{"compound": "La9Ga4", "space_group": "I4/m", "system": "(0 0 1) surface plane, slab thickness = 7.6 Å", "method": "HSE06", "calculated E_g [eV]": 0.0}
{"compound": "Ga8P7As", "space_group": "R3", "system": "neutral vacant gallium site (Va_Ga) (site 4 of 4), 32-atom supercell, referenced to the pure elements", "method": "PET-OMat-S+D3(BJ) (machine-learned potential)", "formation energy E_f [eV]": 2.6}
{"compound": "Ca4InSb", "space_group": "P4/mmm", "method": "r²SCAN", "cell length a [Å]": 5.346, "c lattice constant [Å]": 7.521}
{"compound": "PtTe5", "system": "(100) slab, thickness ≈ 10 Å, S substituted for the outermost Te", "method": "HSE12s+SOC", "workfunction [eV]": 6.0}